According to transition-state theory on rev-vdW-DF2//r2SCAN+rVV10, the reaction [C2H5S]* + MoCl5 → Cl* + [C2H5S]MoCl4* at a full inhibitor layer of diethyl sulfide (bound by Et2S → C2H5S* + C2H5*; 2.2 per nm²) on clean (100)-oriented TiN surface (1.78 nm² surface unit cell, gas-phase pressure of 10 Pa) (remark: not checked against measurements; from a constrained structure, not a true saddle; in the adsorbed product the ligand only bridges to the surface; no saddle was found; other bonds change too; the product can fall back, so it assumes a further step that takes 1 s; the separated products may be too high; with estimated vibrations) has a log10 of the net rate per site in s⁻¹, ignoring competing reactions (250 °C) of -1.2, a log10 of the net rate per site in s⁻¹, ignoring competing reactions (400 °C) of -0.9 and a log10 of the net rate per site in s⁻¹, ignoring competing reactions (550 °C) of -0.8.
According to transition-state theory on rev-vdW-DF2//r2SCAN+rVV10, the reaction Ru(EtCp)2 → C14H17Ru* + H* (by C-H scission, with the H going to the surface's O; Ru(EtCp)2 = bis(ethylcyclopentadienyl)ruthenium) at a full inhibitor layer of butanethiol (bound by BuSH → C4H9S* + ½ H2; 5.7 per nm²), less one molecule per cell, on Ru(0001) with a (2×2) overlayer of 0.25 ML O in hcp hollow sites (1.76 nm² surface unit cell, gas-phase pressure of 10 Pa) (remark: not checked against measurements; from a constrained structure, not a true saddle; the final products' energy is unknown; the inhibitors move aside, over an unknown barrier; the reference layer relaxed to a lower form; with estimated vibrations) has a log10 of the net rate per site in s⁻¹, ignoring competing reactions (150 °C) of -38.8, a log10 of the net rate per site in s⁻¹, ignoring competing reactions (250 °C) of -31.6 and a log10 of the net rate per site in s⁻¹, ignoring competing reactions (350 °C) of -26.6.
At the transition-state theory on optB88-vdW//r2SCAN+rVV10 level, the reaction [C2H2N3]* + HfCp(NMe2)3 → NMe2* + [C2H2N3]Hf(C5H5)(NMe2)2* (HfCp(NMe2)3 = (cyclopentadienyl)tris(dimethylamido)hafnium) at a full inhibitor layer of 1,2,4-triazole (bound by triazole + OH* → C2H2N3* + H2O; 4.2 per nm²) on amorphous HfO2 with 6.7 OH per nm² (1.19 nm² cell, gas at 10 Pa) (remark: not checked against measurements; an unconfirmed saddle; one patch of a glass that a learned potential made; the product can fall back, so it assumes a further step that takes 1 s; with estimated vibrations) shows a log10 of the net rate per site in s⁻¹, ignoring competing reactions (150 °C) of -17.5, a log10 of the net rate per site in s⁻¹, ignoring competing reactions (250 °C) of -15.5 and a log10 of the net rate per site in s⁻¹, ignoring competing reactions (350 °C) of -14.7.
At the transition-state theory on r2SCAN+rVV10 level, the reaction Hf(NMe2)4 → C8H23HfN4* + H* (by C-H scission; Hf(NMe2)4 = tetrakis(dimethylamido)hafnium) at a full inhibitor layer of butanethiol (bound by BuSH → C4H9S* + ½ H2; 5.9 per nm²) on clean Cu(100) surface (1.01 nm² surface unit cell, gas-phase pressure of 10 Pa) (remark: not checked against measurements; a surface atom is drawn up, over an unknown barrier; from a constrained structure, not a true saddle; the final products' energy is unknown; with estimated vibrations) shows a log10 of the net rate per site in s⁻¹, ignoring competing reactions (150 °C) of -48.7, a log10 of the net rate per site in s⁻¹, ignoring competing reactions (250 °C) of -40.5 and a log10 of the net rate per site in s⁻¹, ignoring competing reactions (350 °C) of -34.8.
According to transition-state theory on r2SCAN+rVV10, the reaction O-H* + Ru(tmm)(CO)3 → O-Ru(CO)3(tmm·H)* (Ru(tmm)(CO)3 = tricarbonyl(trimethylenemethane)ruthenium) at a full inhibitor layer of (dimethylamino)dimethyl(3,3,3-trifluoropropyl)silane (bound by SiMe2(C2H4CF3)(NMe2) + H* → SiC5H10F3* + C2H7N; 2.1 per nm²), less one molecule per cell, on amorphous SiO2 with 4.1×10¹⁴ OH/cm² (1.45 nm² surface unit cell, gas-phase pressure of 10 Pa) (remark: not checked against measurements; one patch of a glass that a learned potential made; the product can fall back, so it assumes a further step that takes 1 s; the slab has a lower form; with estimated vibrations) has a log10 of the net rate per site in s⁻¹, ignoring competing reactions (150 °C) of -9.2, a log10 of the net rate per site in s⁻¹, ignoring competing reactions (250 °C) of -8.9 and a log10 of the net rate per site in s⁻¹, ignoring competing reactions (350 °C) of -9.7.